DFT results

Q: What does r²SCAN+rVV10 give for BaAg2SnS4 (I222)?
A: The bulk modulus is 43 GPa.

Q: What does r²SCAN, of the electrons alone, at long wavelengths give for the cobalt aluminum oxide CoAl3O6 (No. 146)?
A: The Δn is 0.003 and the optical refractive index is 2.036.